Calculations on a thin film exposing the (110) face of CoV (ca. 10 Å thick, outermost cobalt exchanged for ruthenium) with HSE06 (remark: doubtful) yield a vacuum work function of 4.82 eV.
Calculations on a thin film exposing the (001) face of Ba$_2$LaO$_3$ (around 12 Å in thickness, indices relative to the ordered structure's axes, outermost Ba exchanged for Sr) with HSE06 yield a vacuum work function of 2.77 eV.
With PBEsol, we obtain for the (11$\bar{2}$0) facet of CoGa$_4$LaRh$_2$ (R$\bar{3}$m) (d$_{slab}$ = 4.2 Å) a vacuum work function of 3.92 eV.
With HSE06, we obtain for the (11$\bar{2}$0) facet of STeY$_2$ (P6$_3$/mmc) (d$_{slab}$ = 10.0 Å) a vacuum work function of 2.84 eV.
With r²SCAN, we obtain for the (110) facet of InZnZr$_4$ (C2/m) (d$_{slab}$ = 14.5 Å) a vacuum work function of 3.73 eV.
Calculations on the (100) facet of Au$_3$InSn (Pmmn) (d$_{slab}$ = 5.5 Å) with MS1 yield a vacuum work function of 4.46 eV.
With SCAN+rVV10, we obtain for the (001) facet of Al$_2$Mo (Cmcm) (d$_{slab}$ = 9.2 Å) a vacuum work function of 4.39 eV.
With HSE12s, we obtain for the (110) facet of CHf$_3$N$_4$Zr$_2$ (I4/mmm) (d$_{slab}$ = 6.8 Å) (remark: doubtful) a vacuum work function of 2.23 eV.
Calculations on a thin film exposing the (001) face of Bi$_2$CSc$_2$Ti$_2$ (thickness ≈ 15 Å, indices referred to the ordered cell) with r²SCAN yield a vacuum work function of 3.06 eV.
Calculations on the (001) facet of IrNi$_2$ (I4/mmm) (d$_{slab}$ = 5.1 Å) with r²SCAN yield a vacuum work function of 4.87 eV.
With vdW-DF-cx, we obtain for the (010) facet of Ge$_2$La$_3$Pt$_4$ (C2/m) (d$_{slab}$ = 4.3 Å) a vacuum work function of 3.05 eV.
Calculations on the (110) facet of GeMg$_4$Rh$_5$ (P4/mmm) (d$_{slab}$ = 4.3 Å) with PBEsol yield a vacuum work function of 4.07 eV.
With r2SCAN+rVV10, we obtain for the (101) facet of CoGe$_3$Ti$_4$ (I4/mcm) (d$_{slab}$ = 4.4 Å) a vacuum work function of 4.28 eV.
Calculations on a thin film exposing the (10$\bar{1}$0) face of AgCa$_2$ (ca. 7 Å thick, outermost calcium exchanged for strontium) with optB86b-vdW yield a vacuum work function of 2.68 eV.
With PBEsol, we obtain for a thin film exposing the (10$\bar{1}$0) face of Ag$_2$CrO$_2$ (ca. 10 Å thick, outermost silver exchanged for gold) (remark: doubtful) a vacuum work function of 4.92 eV.
Calculations on the (110) facet of CuRh$_5$ (C2/m) (d$_{slab}$ = 13.6 Å) with AM05 yield a vacuum work function of 4.43 eV.